Calculated properties

According to SevenNet-l3i5 (machine-learned potential), a neutral O vacancy (next to 1 Hf, 1 Ti and 1 Zr) in HfTiZr2O8 [C222] (36-atom cell, from the pure elements) has a ΔEf of 5.56 eV.